Calculated properties

With r2SCAN, we obtain for Cr<sub>3</sub>NiIr<sub>4</sub> (#139) an average volume per atom of 13.2 Å^3/atom.

Calculations on Sr5InSe6 (C2/m) with r2SCAN+rVV10 yield an average volume per atom of 29.7 Å^3/atom.